orthorhombic Mg2CoB6 (space group No. 55) by DFT-r2SCAN => states at the Fermi level per eV per atom of its element (Co 3d) 0.52, states at the Fermi level per eV per atom of its element (B 2p) 0.15
tetragonal Ac2ReO5 (space group No. 87) by DFT-r2SCAN => field gradient Vzz (Ac) 11.2 ×10²¹ V/m², field gradient's asymmetry (Ac) 0.61, field gradient Vzz (Re) 47.3 ×10²¹ V/m², field gradient's asymmetry (Re) 0.00, quadrupole coupling size (Re) 2217 MHz, highest NQR line (Re) 665 MHz
orthorhombic SrPtAl2 (space group No. 63) by DFT-r2SCAN => mean Bader basin volume (Sr) 20.3 Å³, mean Bader basin volume (Pt) 39.5 Å³, mean Bader basin volume (Al) 14.8 Å³
orthorhombic YPd2In3 (space group No. 71) by DFT-r2SCAN => electrons per atom (filled shells, In 5p) 2.0, band centre from the Fermi level (filled shells, In 5p) -3.03 eV
orthorhombic C10H10Cl5FeN2 (space group No. 40) by r²SCAN+rVV10 => hole mass (along a) 1.1 m_e, hole mass (along b) 21 m_e
La6Pt4Sn (space group Cmcm) by DFT-r2SCAN => mean Bader charge (La) 1.44 e, mean Bader charge (Pt) -1.70 e, mean Bader charge (Sn) -1.82 e
monoclinic C12H7CuN6O2 (space group No. 4) by r²SCAN+rVV10 => elastic constant (C44) 6.6 GPa, elastic constant (C55) 10.8 GPa, elastic constant (C66) 11.2 GPa, elastic constant (C15) 1.4 GPa, elastic constant (C25) -3.4 GPa, elastic constant (C35) 10.6 GPa
tetragonal TaNb2Sn (space group No. 123) by DFT-r2SCAN => volume 18.8 Å³ per atom
AcMo(PO4)2 (space group P-3) by r²SCAN+U => computed band gap 4.47 eV
LaPd2Ga5 (space group Immm) by DFT-r2SCAN => width of hyperbolic range 0.00 eV, mean interband ε2 from 800 to 2500 nm 36
tetragonal Zn2CoO4 (space group No. 91) by DFT-HSE06 => computed least direct gap 2.31 eV
BeAsH (space group Pmc21) by DFT-r2SCAN => field gradient Vzz (Be) 0.078 ×10²¹ V/m², field gradient's asymmetry (Be) 0.78, quadrupole coupling size (Be) 0.100 MHz, highest NQR line (Be) 0.055 MHz, field gradient Vzz (As) -31.0 ×10²¹ V/m², field gradient's asymmetry (As) 0.54
Cs2NpBr6 (space group Fm-3m) by r²SCAN+rVV10 => shear modulus 7.6 GPa, Young's modulus 19.5 GPa, Poisson ratio 0.28, density 4.94 g/cm³, hydrostatic bulk modulus 15.0 GPa, universal anisotropy index 0.44
tetragonal Ba4ZrAs4 (space group No. 137) by r²SCAN+rVV10 => gap slope with pressure -23.7 meV/GPa, computed gap slope with log volume 0.94 eV, computed least direct gap slope with log volume 0.96 eV, hydrostatic bulk modulus 39.7 GPa
NpOF (space group Pmmn) by DFT-r2SCAN => distance to the next valence band of its spin 0.00 eV
tetragonal Zr5AlPb2 (space group No. 140) by DFT-r2SCAN => resistivity times mean free path along worst axis 32.9 ×10⁻¹⁶ Ω m², spin polarisation of current 9 %
orthorhombic Li2AgTiF8 (space group No. 65) by DFT-r2SCAN => mean electron effective mass 15.00 electron masses
V3GeC2 (space group P63/mmc) by DFT-r2SCAN => states at the Fermi level 0.70 per eV per atom
tetragonal La6Fe9Al5 (space group No. 140) by DFT-r2SCAN => net magnetic moment 1.09 μB per atom
monoclinic C12H7CeN2O7 (space group No. 9) by r²SCAN+rVV10 => magnetisation 0.040 T
orthorhombic W2RuIr (space group No. 51) by DFT-r2SCAN => unscreened plasma energy of free electrons 7.39 eV, least unscreened plasma energy over polarisations 6.79 eV, lowest plasmon 10.05 eV, sunlight absorbed by an opaque piece 35 %, daylight through a 10 nm film 14 %, width of hyperbolic range 0.00 eV
monoclinic Ba2YV3O11 (space group No. 14) by DFT-r2SCAN => volume 15.1 Å³ per atom
triclinic HgAuF5 (space group No. 2) by r²SCAN+rVV10 => electrons per atom (filled shells, Hg 5d) 9.9, band centre from the valence band top (filled shells, Hg 5d) -4.20 eV, electrons per atom (filled shells, Au 5d) 8.6, band centre from the valence band top (filled shells, Au 5d) -3.10 eV, electrons per atom (filled shells, F 2p) 5.6, band centre from the valence band top (filled shells, F 2p) -3.07 eV
orthorhombic Zr3ZnC (space group No. 63) by DFT-r2SCAN => mean Bader charge (Zr) 1.31 e, mean Bader charge (Zn) -1.64 e, mean Bader charge (C) -2.29 e
hexagonal Sr5Ir3O12 (space group No. 189) by DFT-r2SCAN => mean Bader charge (Sr) 1.61 e, mean Bader charge (Ir) 1.85 e, mean Bader charge (O) -1.13 e
tetragonal Pt4CuAl3 (space group No. 139) by DFT-r2SCAN => bulk modulus 210 GPa
trigonal AgCoMnCl6 (space group No. 163) by r²SCAN+U => field gradient Vzz (Mn) 0.32 ×10²¹ V/m², field gradient's asymmetry (Mn) 0.00, quadrupole coupling size (Mn) 2.58 MHz, highest NQR line (Mn) 0.774 MHz, field gradient Vzz (Cl) -12.8 ×10²¹ V/m², field gradient's asymmetry (Cl) 0.66
tetragonal YMg4Pt2 (space group No. 136) by DFT-r2SCAN => mean Bader charge (Y) 1.76 e, mean Bader charge (Mg) 1.46 e, mean Bader charge (Pt) -3.80 e
Mn2O3 (space group R-3) by r²SCAN+U => effective density of valence states at 300 K 5.7e+19 per cm³, distance to the next valence band of its spin 0.00 eV, distance to the valence top of the other spin 1.25 eV
tetragonal In2AlAs3 (space group No. 119) by r²SCAN+rVV10 shifted to the HSE06 gap => refractive index at 589 nm (across c) 3.61, refractive index at 589 nm (along c) 3.64
orthorhombic LaAuO2 (space group No. 71) by DFT-r2SCAN => quadrupole coupling size (O) 5.89 MHz, highest NQR line (O) 1.77 MHz
monoclinic Sr2GaBiP (space group No. 11) by r²SCAN+rVV10 => resistivity times mean free path along worst axis 320 ×10⁻¹⁶ Ω m²